Simulation summary

Task: estimate the PBE+D3(BJ) result for cubic perovskite LaGaO<sub>3</sub> (remark: doubtful: it includes the strain energy of another functional's geometry).
Answer: energy of formation -2.66 eV per atom

Task: estimate the PET-OMat-S+D3(BJ) (machine-learned potential) result for In3GaTeSeS2 [P3m1] (2 + 2 superlattice).
Answer: energy of formation -0.48 eV per atom

Task: estimate the PBEsol result for Sc<sub>4</sub>AlGaN<sub>6</sub> [No. 47] (1 + 1 superlattice) (remark: doubtful: it includes the strain energy of another functional's geometry).
Answer: energy of formation -1.56 eV per atom

Q: What does PET-MAD-S 1.6 (machine-learned potential) give for In2Al2AsP2Sb [Pm]?
A: The energy of formation is -0.39 eV per atom.